First-principles data

O vacancy with added N near the amorphous SiO2/amorphous InGaZnO4 interface (model 2), 0.5 Å into the amorphous InGaZnO4 from interface 2 | HSE06 hybrid DFT (remark: one site in one model; the defect moves or rebonds away from this site; a lower structure may be missing; includes a wider rearrangement of the stack; not checked against measurements) | binding energy of N relative to a free N atom (positive if bound), charge state +2 before and after binding: 1.68 eV | detachment energy of nitrogen as a free atom when the Fermi level lies at the valence band edge of amorphous InGaZnO4: 1.96 eV | binding energy with respect to atomic N (positive = exothermic binding) at EF = EV + Eg/2 of amorphous InGaZnO4: 1.68 eV
an O vacancy with added N near the interface of amorphous Al2O3 on amorphous InGaZnO4, 1.5 Å into the amorphous InGaZnO4 from interface 1 | HSE06 hybrid DFT (remark: one site in one model; the carrier is trapped on other atoms nearby; not checked against measurements) | binding energy of N relative to a free N atom (positive if bound), charge state +1 before and after binding: 3.60 eV | binding energy of N relative to a free N atom (positive if bound), charge state 0 before and after binding: 3.77 eV